Computed values

According to B3LYP-D4/C-PCM with no outer waters, the monocation [CaF(H2O)7]⁺ in water solution (DD-8 geometry, singlet) has a bond length from Ca to F of 2.408 Å, a shortest bond length from Ca to water of 2.402 Å and a longest bond length from Ca to water of 2.560 Å.